First-principles data

Crystal	Symmetry	System	Method	Kinetic energy of the struck atom (at 37.35 fs) [eV]	Kinetic energy of the struck atom (at 55.55 fs) [eV]
Si	Fd-3m	primary Si recoil, bonded to 4 Si, 144-atom cell at 0 K, kicked along [1 -0.62 0.12], 43° from pointing at a bonded neighbour, on a line that passes 1.0 Å from the Si atom 3.7 Å ahead, one trajectory after a recoil of 17.2 eV	r2SCAN molecular dynamics	2.91	1.36